crystal	case	method	result
gaseous BOI	name: iodooxoboron	ωB97M-V//ωB97X-D3(BJ)	E(cation, optimized) − E(cation, neutral geometry) -0.01 eV
gaseous BF3(NCMe)	name: (acetonitrile)trifluoroboron	ωB97M-V//ωB97X-D3(BJ)	change in cation energy upon optimization from the neutral structure to loosely bound fragments -1.20 eV